Simulation summary

compound, symmetry, functional, average volume per atom [A^3/atom]
Sc4InGeC2, P-6m2, DFT (PBEsol), 17.1